[DFT-r2SCAN] Zn4AgAu2 (10-11) surface [R-3m], 11.1 Å film: work function = 4.11 eV
[r2SCAN+rVV10] Zr2MgN (11-20) surface [R3m], 9.8 Å film: work function = 3.20 eV
[DFT-r2SCAN] In4PtMg (100) surface [I4/mcm], 10.3 Å film: work function = 4.04 eV
[DFT-PBEsol] TbRh2B2C [I4/mmm], (100) surface, 7.5 Å film: work function = 4.40 eV
[DFT-r2SCAN] CaPdAgZn [R3m], (11-20) surface, 8.8 Å film: work function = 3.79 eV
[DFT-PBEsol] InCuAgPd2 (11-20) surface [R3m], 8.7 Å film (remark: doubtful: the cells may differ in a second way, such as a distortion that only some of them made, so their differences needn't come from the stated change): work function = 4.34 eV
[DFT-r2SCAN] BiNiZr (110) surface [F-43m], 4.4 Å film: work function = 4.05 eV
[DFT-r2SCAN] Au2NiSb6 (11-20) surface [P-31m], 10.2 Å film: work function = 4.69 eV
[DFT-r2SCAN] Sn3Ge5C2 (100) surface [Imm2], 7.7 Å film: work function = 4.53 eV
[HSE12] RuCr8 (110) surface [I4/mmm], 12.1 Å film: work function = 4.91 eV
[DFT-PBEsol] La3AuGa2 [P4/mmm], (110) surface, 5.3 Å film: work function = 2.81 eV
[DFT-HSE06] NbRh3 [Pm-3m], (111) surface, 11.1 Å film: work function = 4.88 eV